DFT results

Within LAK on r2SCAN geometries, an In atom (bonded to 6 O; 3.47 Å from the defect) at an O vacancy holding one H (charge +1; as H on metal; the missing O was bonded to 1 In, 1 Ga and 1 Zn; nearest metals Ga at 1.6 Å, Zn at 2.1 Å, In at 2.5 Å, Zn at 3.0 Å and In at 3.6 Å) in underdense amorphous InGaZnO4 of density 5.24 g/cm³ (remark: such values missed their lab check, which had only other elements; a learned potential made the glass) is found to have a nuclear quadrupole interaction constant C_Q(¹¹⁵In) of 191 MHz.